First-principles data

an SnS-type monolayer of GeSe, in a form with the polar displacement turned along the zigzag axis, on the polar form's lattice | PBEsol (remark: not checked against measurements) | total energy minus that of the polar form 23.16 meV per 4-atom cell
zirconium monophosphide (space group Fm-3m, no. 225) | r2SCAN + SOC + Boltzmann transport (remark: the same calculation in r2SCAN missed its lab check; the mean free path is too short for Boltzmann transport to be reliable) | ρph(295 K) 27.8 micro-ohm cm | ρph(373 K) 35.5 micro-ohm cm | ρph(673 K) 63.1 micro-ohm cm
dissociation step *CCHCHCC → *CHCHC + *C2 on the (10-15) facet of Ru | harmonic transition-state theory on r2SCAN+rVV10//rev-vdW-DF2 (remark: the same calculation in rev-vdW-DF2 missed its lab check on barriers) | 200 °C forward rate constant, log10(k/s⁻¹) 3.5 | 300 °C forward rate constant, log10(k/s⁻¹) 5.2 | 400 °C forward rate constant, log10(k/s⁻¹) 6.5 | log10(k_rev/s⁻¹) at 300 °C, per site at unit coverages 1.1
the reaction Al(CH3)2Cl* + TiCl4* → Al(CH3)2Cl2* + TiCl3* on Al-terminated Al3Ti(110) | harmonic transition-state theory on optB88-vdW//rev-vdW-DF2 (remark: the same calculation in rev-vdW-DF2 missed its lab check on barriers; close to its periodic image, so may depend on the cell's size) | log10(k_rev/s⁻¹) at 300 °C, per site at unit coverages 3.8
unsupported (001) nanosheet comprising 2 cationic layers of m-HfO2 (P21/c), H2O coverage of 2 per 26 Å² on each side | one-shot HSE06 on r2SCAN+rVV10 orbitals and geometries (remark: not checked against measurements) | energy with respect to the bulk monoclinic (P21/c) phase and isolated H2O at 0 K 32.7 meV per cation
GaN in the B4 (wurtzite) structure, (0001) film, εxx = εyy = -1% | r2SCAN+rVV10 | V/N_cation 22.27 Å^3 | c-to-a ratio 1.653 | average internal cell parameter u, in units of c 0.3742 | mean in-plane stress (tensile positive) -4.8 GPa
phosphorus impurity at the Σ5 (210)[001] symmetric tilt boundary in fcc copper, substitutional at Cu site, 7.0 solute atoms/nm² | r2SCAN (remark: the solute changed the boundary's structure) | nearest-neighbour P–Cu spacing (minimum) 2.30 Å | q_Bader(P solute) -0.69 e | additional expansion perpendicular to the boundary plane vs. the clean boundary -0.04 Å
clean (110) surface of tungsten, N atom (in C2H6N; bonded to 2 C, and to 2 W of the surface) of reacted Ta(NMe2)5 (split into C8H24N4Ta (on W) and C2H6N (on W)), adsorbed at a surface density of 0.88 × 10¹⁴ per cm² | r2SCAN ΔSCF on r2SCAN+rVV10 geometries (remark: its lab check passed, but had no case like this; other products may be lower) | N 1s XPS peak position on a Fermi-referenced binding-energy scale calibrated with one measured line 398.94 eV
SiClF adsorbed on Si-terminated NiSi2(111) | rev-vdW-DF2 | shortest bond between an Si atom of the adsorbate and an Si atom of the surface 2.43 Å | F–Si bond distance in the adsorbate 1.62 Å | Si–Cl bond distance in the adsorbate 2.08 Å
gaseous SiMeI, name: iodo(methyl)silicon | binary-encounter-Bethe (BEB) theory on Hartree-Fock orbitals with an ωB97M-V threshold (remark: not checked against measurements) | 70 eV total electron ionisation (EI) cross-section 11.8 Å² | 100 eV total electron ionisation (EI) cross-section 10.9 Å² | 200 eV total electron ionisation (EI) cross-section 7.95 Å² | 500 eV total electron ionisation (EI) cross-section 4.38 Å² | 1000 eV total electron ionisation (EI) cross-section 2.59 Å²
amorphous oxide of In and Zn in the atomic ratio 1:5, Zn atom (neighbours O at 1.94, 1.96, 1.96 and 2.14 Å; nearest metal Zn at 2.82 Å; 1.97 Å from the defect) at an O vacancy (charge +1; the missing O was bonded to 2 In and 2 Zn; nearest metals Zn at 2.0 Å, In at 2.3 Å, Zn at 2.5 Å, In at 2.9 Å and Zn at 3.3 Å) | r2SCAN (remark: a learned potential made the glass; it may ionize in a larger cell; this form is never the stable one in HSE06) | s-like net spin within the atom's PAW radius 0.011 electrons | p-projected spin density integrated over the atomic PAW sphere 0.010 electrons | atomic d spin population ρd within the PAW radius 0.006 electrons
(101) surface of α-cristobalite SiO2 with a single-silanol density of 4.9 nm⁻², N atom (in C8H26N4Zr; bonded to H, 2 C and Zr; donating an H bond to O) of reacted Zr(NMe2)4 (turned into C8H26N4Zr (with H2 from the slab, on O)), adsorbed at a surface density of 0.61 × 10¹⁴ per cm² | PBEsol ΔSCF on r2SCAN+rVV10 geometries (remark: not checked against measurements; other products may be lower) | ΔEb(N 1s) vs. gas-phase Zr[N(CH3)2]4 (N bonded to 2 C and Zr) 1.67 eV
zinc telluride, tin at the zinc position | DD-RSH-CAM (remark: a charge may not be stable) | zero-phonon line (ZPL) for electron capture at q = +1 1.67 eV | structural relaxation energy after a defect of charge +1 captures an electron 0.65 eV | peak emission energy Eem for electron capture at charge +1 (if radiative) 1.02 eV | PL FWHM (300 K, electron capture, initial charge +1) 0.44 eV
gas-phase reaction cyclo[CH(SiCl3)CHCHCHCH] → cyclo[C(SiCl2)CHCHCHCH] + HCl | rev-vdW-DF2//PBE0-D3(BJ) (remark: not checked against measurements) | heat of reaction, ΔH, at 298 K 266.7 kJ/mol
corundum-type gallium oxide, antimony at the gallium position, charge state +2, free-carrier scattering neglected, defect concentration 1 × 10²⁰ cm⁻³, directionally averaged | PBEsol (partly with r2SCAN force constants) + T-matrix and Boltzmann transport (remark: the same calculation in r2SCAN missed its lab check on dopants that give free carriers; the defect's scattering is probably a little low) | lattice thermal conductivity reduction at 300 K 6.4 % | excess thermal resistivity at 300 K 4.5 m K/kW
neutral Zn atom interacting with a neutral Ir atom in vacuum, zero of energy at infinitely separated atoms, lowest electronic state obtained | scalar-relativistic r2SCAN (remark: not checked against measurements) | two-body interaction energy at 0.35 Å separation 8045.7 eV | two-body interaction energy at 0.4 Å separation 5459.3 eV | two-body interaction energy at 0.45 Å separation 3837.3 eV | two-body interaction energy at 0.5 Å separation 2759.0 eV | two-body interaction energy at 0.6 Å separation 1451.7 eV | two-body interaction energy at 0.7 Å separation 790.2 eV
La-doped tetragonal ZrO2 (P42/nmc, 6.25% cation substitution, 1.56% of O sites vacant for charge compensation) with dopants sequentially filling adjacent cation planes perpendicular to the b axis of the polar phase, no external stress, supercell composition Zr30La2O63 | LDA (remark: not checked against measurements; the tetragonal cell is distorted, and is tetragonal only on average) | average high-frequency dielectric constant ε∞ 5.53
gas-phase reaction Al(SiMe3)Cl2 → AlCl2 + SiMe3 | PBE0-D3(BJ) (remark: not checked against measurements) | bond-breaking enthalpy at 298 K 289.0 kJ/mol | reaction entropy change at 298 K, 1 bar 162 J/(mol K)
Si substituting for Cu at the (101)[010] symmetric tilt grain boundary in θ-CuAl2, 4.34 solute atoms per nm² | PBEsol + Landauer transport (remark: the same calculation in r2SCAN missed its lab check on pure metals' clean boundaries; a lower structure of the clean boundary exists; the solute hardly binds there; the solute's site lies off the boundary plane; may not be converged) | excess specific resistance relative to the clean boundary 0.181 fΩ m² | areal resistance 0.818 fΩ m² | R̄ 45.3 % | G/A (Landauer) 0.5534 ×10¹⁵ S/m²
reaction SiBr3I* → SiBr3* + I* on Si-terminated ZrSi2(021) (axes c < a < b) | RPBE//rev-vdW-DF2 (remark: the saddle is mainly another motion than the bond's breaking; the reactant is unbound in this method, so this means little) | activation energy from the adsorbed reactant 0.18 eV
amorphous oxide with a metal composition of In:Ga:Zn = 4:2:3, Ga atom (bonded to 5 O; 2.77 Å from the defect) at interstitial H (charge +1; as a hydroxyl; nearest metals Zn at 2.5 Å, Zn at 2.5 Å, In at 2.5 Å, Ga at 2.8 Å and Ga at 2.8 Å) | r2SCAN (remark: not checked against measurements; a learned potential made the glass; without the cell's charged background, about 0.2 eV higher per unit of positive charge; with the core hole its sign may differ) | ΔEB(Ga 1s, initial state) with respect to the pristine-film Ga average -0.03 eV | Ga 1s binding energy shift without final-state effects, relative to the same atom in the absence of the defect 0.09 eV
the gas-phase reaction CHF3 → CF2 + HF | PBE0-D3(BJ) (remark: the same calculation in ωB97M-V missed its lab check on main-group barriers) | single-step activation enthalpy at 298 K 297.5 kJ/mol | Eyring activation entropy at 298 K and 1 bar (single step) 22 J/(mol K)
the gas-phase dissociative ionization e⁻ + Htfac → tfac + H⁺ + 2 e⁻, parent molecule: trifluoroacetylacetone (enol), tfac: the neutral radical of the trifluoroacetylacetonato ligand | PBE0-D3(BJ)//ωB97X-D3(BJ) | minimum energy thermochemically required for the reaction at 0 K 17.64 eV
gaseous IrClBr, name: bromochloroiridium | ωB97M-V//ωB97X-D3(BJ) (remark: not checked against measurements) | vertical IP 9.93 eV | vertical electron affinity EA_v 2.96 eV | EA (adiabatic) 3.11 eV | anion vertical detachment energy 3.21 eV